Simulation summary

## conversion of In(OH)$_2$(OGa(OH)$_2$(H$_2$O))(H$_2$O) into Ga(OH)$_3$(H$_2$O) and InF(OH)$_2$(H$_2$O) by reaction with HF in water, 1 mol dm⁻³ in pure water, undissociated forms, no explicit solvent
ωB97M-V/C-PCM//B3LYP-D4 results
remark: checked against only a few measurements
Δ$_r$G(25 °C): 1.9 kJ/mol

## aqueous H$_2$O$_2$ + Sn(OH)$_3$(OGa(OH)$_2$(H$_2$O)) reaction that gives Sn(OH)$_3$(OOH) + Ga(OH)$_3$(H$_2$O), 1 mol dm⁻³ in pure water, undissociated forms, no explicit solvent
ωB97M-V/C-PCM//B3LYP-D4 results
remark: checked against only a few measurements
Δ$_r$G(25 °C): 23.4 kJ/mol

## the aqueous reaction HF + Ge(OH)(GeH3)3 → GeH4 + GeF(OH)(GeH3)2, undissociated molecules at 1 mol/L in pure water, no explicit solvent
PBE0-D3(BJ)/SMD//B3LYP-D4 results
remark: checked against only a few measurements; the continuum hydrates HF too weakly
Δ$_r$G(25 °C): -30.5 kJ/mol

## the aqueous reaction H7FO12Si8 (SMILES F[Si]12O[SiH]3O[SiH]4O[SiH]5O[SiH](O3)O[SiH](O[SiH](O5)O[SiH](O4)O1)O2) + H3PO4 → H10FO16PSi8 (SMILES O=P(O)(O)O[Si]1(F)O[SiH]2O[SiH]3O[SiH](O)O[SiH]4O[SiH](O3)O[SiH](O2)O[SiH](O4)O1), undissociated molecules at 1 mol/L in pure water, no explicit solvent
ωB97M-V/SMD//B3LYP-D4 results
remark: checked against only a few measurements
Δ$_r$G(25 °C): 30.1 kJ/mol
reaction energy (electronic, no ZPE or thermal corrections): -22.7 kJ/mol

## H$_2$O + Si(OH)(OSiH$_3$)$_2$(NHSiH$_3$) → SiH$_3$(NH$_2$) + Si(OH)$_2$(OSiH$_3$)$_2$ (in water), 1 mol dm⁻³ in pure water, undissociated forms, no explicit solvent
LC-ωPBE-D3(BJ)/SMD//B3LYP-D4 results
remark: checked against only a few measurements
Δ$_r$G(25 °C): -30.1 kJ/mol

## Si(NH$_2$)$_2$(NHSiH$_3$)$_2$ + H$_2$O → SiH$_3$(NH$_2$) + Si(OH)(NH$_2$)$_2$(NHSiH$_3$) (in water), 1 mol dm⁻³ in pure water, undissociated forms, no explicit solvent
ωB97M-V/C-PCM//B3LYP-D4 results
remark: checked against only a few measurements
Δ$_r$G(25 °C): -44.4 kJ/mol

## the aqueous reaction H2O2 + GeH(OH)2(SiH3) → H2O + GeH(OH)2(OSiH3), undissociated molecules at 1 mol/L in pure water, no explicit solvent
ωB97M-V/C-PCM//B3LYP-D4 results
remark: checked against only a few measurements
Δ$_r$G(25 °C): -454.0 kJ/mol

## the aqueous reaction H2O + H16Si10 (SMILES [SiH2]1[SiH]2[SiH2][SiH]3[SiH2][SiH]1[SiH2][SiH]([SiH2]2)[SiH2]3) → H16OSi10 (SMILES O[Si]12[SiH2][SiH]3[SiH2][SiH]([SiH2][SiH]([SiH2]3)[SiH2]1)[SiH2]2) + H2, undissociated molecules at 1 mol/L in pure water, no explicit solvent
ωB97M-V/SMD//B3LYP-D4 results
remark: checked against only a few measurements
Δ$_r$G(25 °C): -37.4 kJ/mol
reaction energy (electronic, no ZPE or thermal corrections): -24.8 kJ/mol

## H$_2$O + Si$_2$H$_6$ → SiH$_3$(OH) + SiH$_4$ (in water), 1 mol dm⁻³ in pure water, undissociated forms, no explicit solvent
r2SCAN-D4/SMD//B3LYP-D4 results
remark: checked against only a few measurements
Δ$_r$G(25 °C): -75.6 kJ/mol

## Cl$_2$ + Ge(OH)$_2$(SiH$_3$)$_2$ → GeCl(OH)$_2$(SiH$_3$) + SiH$_3$Cl (in water), 1 mol dm⁻³ in pure water, undissociated forms, no explicit solvent
LC-ωPBE-D3(BJ)/SMD//B3LYP-D4 results
remark: checked against only a few measurements
Δ$_r$G(25 °C): -348.8 kJ/mol

## the aqueous reaction CH3COOH + Si(OH)3(OB(OH)2) → B(OH)2(OC(O)(CH3)) + Si(OH)4, undissociated molecules at 1 mol/L in pure water, no explicit solvent
LC-ωPBE-D3(BJ)/SMD//B3LYP-D4 results
remark: checked against only a few measurements
Δ$_r$G(25 °C): 21.3 kJ/mol

## the aqueous reaction CH3C(O)OOH + GeH(GeH3)3 → CH3COOH + Ge(OH)(GeH3)3, undissociated molecules at 1 mol/L in pure water, no explicit solvent
DLPNO-CCSD(T)/CBS//B3LYP-D4 plus ωB97M-V/SMD solvation results
remark: checked against only a few measurements
Δ$_r$G(25 °C): -358.4 kJ/mol